r2SCAN+SOC run on orthorhombic Zr3W3Ir2 (Pmm2), constrained to the Zr3Nb3Ir2 lattice finished: DOS near EF (about ±0.2 eV) = 0.670 states/eV per atom